crystal, space group, system, functional, magnetic moment [Bohr magnetons per atom]
MnCuCs₂I₅Cl, Fmm2, spins parallel, HSEsol, 0.40